At the DFT-PBE level, SrGeO3 [Pm-3m] shows an energy of formation of -2.16 eV/atom.
According to DFT-PBE, orthorhombic HgSO₄ [No. 31] has an energy of formation of -0.98 eV/atom. As measured, HgSO4 (Pmn21) has a formation enthalpy of -704.2 kJ/mol, or -1.216 eV/atom (orthorhombic, 298 K).
According to BEEF-vdW, cubic uranium silicide USi₃ [No. 221] has an energy of formation of -0.37 eV/atom. Experimentally, USi3 (Pm-3m) has a formation enthalpy of -31.2 kcal/mol, or -0.338 eV/atom (298 K).
According to vdW-DF3-opt2, C15 Cr₂Nb has an energy of formation of -0.03 eV/atom. In experiments on it, the formation enthalpy is -20.9 kJ/mol (cubic, 298 K).